First-principles data

Compound, Space group, System, Functional, Remark, Result
ordered Mg0.125Zn0.875Se, "F-43m, No. 216", "Ti_i, ordered alloy", r²SCAN, -, "nearest-neighbour distance dNN of Ti (neighbour: Se), charge +4 2.39 Å; nearest-neighbour distance dNN of Ti (neighbour: Se), charge +3 2.47 Å; nearest-neighbour distance dNN of Ti (neighbour: Zn), charge +2 2.72 Å; nearest-neighbour distance dNN of Ti (neighbour: Zn), charge +1 2.67 Å"
a free-standing (010) film of 6 cation layers cut from polar orthorhombic (Pca21) ZrO2, -, "polar axis c, 2×1 cell, bare, doped with 1 Ge for Zr per 54 Å² cell, dopants in the second cation layer", r2SCAN+rVV10, not checked against measurements; the k-mesh can miss a band edge, ionization energy of the surface near the dopants 7.72 eV; IE (face away from the dopants) 8.00 eV; EEA at the dopant-side face 3.80 eV; E_vac − E_CBM at the far surface 4.08 eV; calculated energy band gap (counting any surface states) 3.92 eV
monoclinic zirconia, "P2_1/c, No. 14", "Pt_Zr, +1 charge state, S = 1/2, symmetry close to C1", DD-PBE0 on HSE06 geometries, -, integrated spin density summed over all O sites 0.72 electrons; integrated spin density summed over all Pt sites 0.29 electrons; integrated spin density summed over all Zr sites -0.01 electrons
amorphous phase of In-Ga-Zn-O with 1:4:1 cation stoichiometry, -, "Zn atom (bonded to 4 O; 2.25 Å from the defect) at an O vacancy holding two H (charge 0; as two H on metals; the missing O was bonded to 1 In, 1 Ga and 1 Zn; nearest metals Zn at 2.1 Å, Ga at 2.2 Å, In at 2.6 Å, Ga at 2.8 Å and Zn at 3.1 Å)", r²SCAN, not checked against measurements; a learned potential made the glass; with the core hole its sign may differ, initial-state ΔBE(Zn 1s) vs. the Zn mean in the defect-free film -0.17 eV; initial-state chemical shift of the Zn 1s XPS binding energy from the same atom's defect-free value -0.22 eV
"aqueous conversion of [WO(C2O4)3]²⁻ (pentagonal bipyramidal, singlet, ligand bound by 6 carboxyl O) to [WO2(C2HO4)2(C2O4)]²⁻ (octahedral, singlet, ligand bound by 4 carboxyl O, protonated at carboxyl O ×2)", -, "balanced by liquid water; ligand, in any protonation state: oxalate", PBE0-D3(BJ)/SMD//B3LYP-D4 with no outer waters, not checked against measurements, standard Gibbs free energy change at 25 °C 25.8 kJ/mol
trimolybdenum silicide (Mo3Si), "Pm-3n, No. 223", In_Si, r²SCAN, -, Bader charge on In -0.19 e; magnetic moment on the In atom 0 μB; Ω_rel 7.7 Å³; d_min(In-Mo) 2.80 Å
Cu(P(CH3)3)(acac) adsorbed on Al/Cu-terminated θ-CuAl2(101), -, acac: acetylacetonate, RPBE//rev-vdW-DF2, "the same calculation in rev-vdW-DF2 missed its lab check on binding energies; some starts fell apart, so it may be short-lived", "ΔG_ads (harmonic approximation, 200 °C, 10 Pa) 0.59 eV; ΔG_ads (harmonic approximation, 300 °C, 10 Pa) 0.89 eV; ΔG_ads (harmonic approximation, 400 °C, 10 Pa) 1.19 eV"
gaseous Co(PF3)2, -, name: bis(trifluorophosphine)cobalt, G0W0@ωB97X-D3(BJ)//ωB97X-D3(BJ), not checked against measurements, "negative of the energy of occupied level 19 relative to vacuum, counted from the highest, degenerate levels grouped 38.2 eV; negative of the energy of occupied level 20 relative to vacuum, counted from the highest, degenerate levels grouped 39.7 eV"